First-principles data

At the MACE-MPA-0 (machine-learned potential) level, Nb3AlC2 (P63/mmc) (-1% uniaxial strain along [0001]) shows a mean atomic volume of 13.6 Å³/atom.